Calculated properties

With PBEsol, we obtain for a single Pt adatom on W(211) a distance to the closest W atom at the transition state for the easiest surface hop of 2.59 angstrom, a vertical distance above the clean surface's outermost atom at the saddle of the minimum-barrier hop of 1.32 angstrom, a q_Bader at the saddle point of the easiest hop of -0.78 e and an absolute value of the Hirshfeld-projected spin moment on the adatom, easiest-hop TS of 0.00 Bohr magnetons.